Task: estimate the PBEsol result for ZrTiTaVN₂ (space group Pma2, #28) ((2+2) SL).
Answer: DOS near EF (about ±0.4 eV) 0.495 states/eV per atom

Task: estimate the LDA result for Hf₂C (space group P3̄m1, #164).
Answer: DOS near EF (about ±0.4 eV) 0.737 states/eV per atom

Task: estimate the r2SCAN result for MnCrB₂ (space group P2/c, #13) ((2+2) SL).
Answer: net magnetic moment μ 0.62 Bohr magnetons per atom

Task: estimate the r2SCAN result for Pd₃AuIn (space group C2/c, #15).
Answer: mean separation ⟨d⟩ between gold and its 12 closest neighbors 2.853 Å

Task: estimate the MACE-MPA-0+D3(BJ) (machine-learned potential) result for UAs2O6 (space group C2/m).
Answer: average volume per atom 13.9 A^3/atom

Task: estimate the rMGGAC result for HfNbSeSTe₂ (space group P3m1, #156) ((2+2) SL).
Answer: DOS near EF (about ±0.4 eV) 0.434 states/eV per atom

Task: estimate the TM result for La₂Co₂NiPt (space group Pmma, #51) ((1+1) SL).
Answer: DOS near EF (about ±0.4 eV) 0.801 states/eV per atom, spin polarisation of the electronic states near the Fermi level -17.45 % and maximum local spin moment 1.000 μB

Task: estimate the AM05 result for W₆SnPb (space group Pm3̄, #200) ((1+1) SL).
Answer: E_f 0.55 eV/atom